When an In atom (bonded to 6 O at 2.17 to 2.25 Å) in amorphous InGaZnO4 (defect-free, quenched sample 4) is calculated with LAK on r²SCAN geometries (remark: such values missed their lab check, which had only other elements; a learned potential made the glass), the nuclear quadrupole interaction constant C_Q(¹¹⁵In) is 150 MHz.